Simulation summary

4H-silicon carbide [P6_3mc, hexagonal], -2.4% strain applied along the [0001] axis by HSE06 => calculated band gap 3.16 eV; vs measured: unstrained SiC (4H, P63mc): band gap 3.26 eV (indirect)